Calculated properties

Q: What does r²SCAN+rVV10 give for Ce2 Gd1 Rb8 S12 Ta1 (C2)?
A: The calculated density is 4.05 g/cc, the E_compound − E_competing phases is 74 meV per atom and the cohesive energy is 4.39 eV/atom.

Q: What does r²SCAN give for the (10-14) surface of Rh5Ge3 (R-3m)?
A: The workfunction is 4.76 eV.